First-principles data

RbH2SeI (Pmma, No. 51), K replacing Rb, 1 in every 8 substituted by DFT-PBEsol (remark: doubtful: it relaxed to a cell whose proportions differ from the given one's by over 8%) => calculated widest gap near the Fermi level 3.544 eV, calculated gap between filled and empty levels 3.544 eV
MgHgZn$_{2}$S$_{4}$ (11$\bar{2}$0) (No. 160), 5.9 Å thick by hybrid DFT (HSE06) => surface energy 0.40 J/m²